Calculated properties

crystal	method	remark	result
junction between Al0.5625Ga0.4375As0.625Sb0.375 and AlAs on a (001) AlAs0.8125Sb0.1875 substrate	HSE06 + SOC	-	conduction band offset (AlAs relative to Al0.5625Ga0.4375As0.625Sb0.375) -0.346 eV; valence band offset (Al0.5625Ga0.4375As0.625Sb0.375 relative to AlAs) 0.719 eV; calculated band gap Eg of Al0.5625Ga0.4375As0.625Sb0.375 1.47 eV; calculated band gap Eg of AlAs 1.84 eV
I4/mcm Zr2Ni(101) on Fm-3m PbSe(110)	r2SCAN+rVV10	this method failed a lab check: work of separation	work of separation per unit area 2.53 J/m2
TiNiSn(110) with an InP(110) overlayer	r2SCAN+rVV10 with HSE06 band edges	-	valence band offset (InP relative to TiNiSn) -0.801 eV; conduction band offset (InP relative to TiNiSn) -0.0144 eV
W2C(111)/Cu(100)	r2SCAN+rVV10	-	work of separation per unit area 3.83 J/m2; minimum interfacial distance 2.07 angstrom; contact potential difference Φ(W2C) − Φ(Cu) -0.249 eV
C2/c Bi2Se3O10(11-1) on Fm-3m SnTe(100)	r2SCAN+rVV10	-	work of separation per unit area 0.290 J/m2; minimum interfacial distance 2.26 angstrom; interfacial dipole energy 0.243 eV
W2C(010)/ThIr5(0001), lattice match 2	r2SCAN+rVV10	-	work of separation per unit area 5.57 J/m2; minimum interfacial distance 2.03 angstrom; contact potential difference Φ(W2C) − Φ(ThIr5) -0.692 eV
BAs(110)/tetragonal BaTiO3(100), lattice match 3	r2SCAN+rVV10	-	work of separation per unit area 0.447 J/m2; minimum interfacial distance 2.83 angstrom; interfacial dipole energy -0.306 eV
P213 PdGa(100) on I-42d ZnSiAs2(100)	r2SCAN+rVV10	-	minimum interfacial distance 2.36 angstrom; interfacial dipole energy -0.263 eV